Compound  Space group  Functional  Remark  Energy above competing phases [meV/atom]
Ac2Hg2Sn3  Cmmm  r2SCAN  with spin-orbit coupling  117
Ga4Bi3As  P-43m  r2SCAN+rVV10  with spin-orbit coupling  67